DFT results

Q: What does r2SCAN on r2SCAN+rVV10 geometries give for a surface Hf atom (bonded to 6 O, and to O of the adsorbate; 1.6 Å below the adsorbate-free surface's top heavy atom) beside the adsorbed product of the step O-H* + O-AlMe(OiPr)* → (O)2Al(OiPr)* + CH4 (earlier: AlMe2(OiPr) monomer binds at O-H and loses Me as CH4) on OH-terminated m-HfO2(-111) (terminal OH: 2.3 nm⁻², bridging OH: 2.3 nm⁻²) (θ = 0.76 nm⁻²) (remark: the product may have lower forms)?
A: The initial-state Bader charge of Hf (no core hole) is 2.63 e and the Bader charge on Hf in the core-hole state, including the charge of the hole is 2.76 e.

Task: estimate the r2SCAN meta-GGA result for Al on Si's site next to F on O's site in HfSiO4 (I41/amd) (charge 0, atom: Hf with 7 O at 2.05 to 2.28 Å and 1 F at 2.18 Å, 2.2 Å from the defect).
Answer: ground-state partial charge on hafnium from Bader analysis 2.74 e and Bader charge difference Δq of Hf (defective minus pristine crystal) 0.00 e

Task: estimate the r2SCAN meta-GGA result for F on O's site next to Hf on Zr's site in monoclinic ZrO2 (P21/c) (charge +1, on the O site with 3 Zr at 2.05 to 2.16 Å, atom: Hf with 6 O at 2.04 to 2.22 Å and 1 F at 2.15 Å, part of the defect).
Answer: ground-state partial charge on hafnium from Bader analysis 2.65 e